Computed values

[PET-OMAD-S (machine-learned potential)] Sc2MgS4 thiospinel: formation energy = -1.84 eV/atom
[r2SCAN+rVV10] PdNiGeSi in P21/m: formation energy = -0.42 eV/atom
[GGA-PBE] Zn2Sc3GaO8 in R-3m: formation energy = -2.59 eV/atom
[PW91] RbAuI3 in C2/m (remark: doubtful: it includes the strain energy of another functional's geometry): formation energy = -0.81 eV/atom